Compound & Symmetry & System & Method & Remark & Result \\
\hline
hexagonal lanthanum oxide & - & Co-on-La substitution (Co_La), net magnetization 5 μB (q = +1), 4 μB (q = 0) & DD-r2SCAN & such values missed their lab check & Franck–Condon energy E_FC in final charge state +1, from the ground-state geometry of initial charge state 0 1.11 eV; Huang–Rhys factor in charge state +1, starting from the geometry of charge state 0 28; effective phonon energy at charge +1, +1/0 configuration coordinate 34 meV; Franck–Condon energy E_FC in final charge state 0, from the ground-state geometry of initial charge state +1 1.16 eV; Huang–Rhys factor in charge state 0, starting from the geometry of charge state +1 31; effective phonon energy at charge 0, +1/0 configuration coordinate 33 meV \\
monoclinic ZrO2 & P21/c & Tc on Zr's site, net spin 3 μB at charge 0 and 2 μB at charge -1 & DD-r2SCAN & such values missed their lab check & Franck–Condon energy E_FC in final charge state 0, from the ground-state geometry of initial charge state -1 0.87 eV; Huang–Rhys factor in charge state 0, starting from the geometry of charge state -1 14; effective phonon energy at charge 0, 0/-1 configuration coordinate 57 meV; Franck–Condon energy E_FC in final charge state -1, from the ground-state geometry of initial charge state 0 0.84 eV; Huang–Rhys factor in charge state -1, starting from the geometry of charge state 0 14; effective phonon energy at charge -1, 0/-1 configuration coordinate 55 meV \\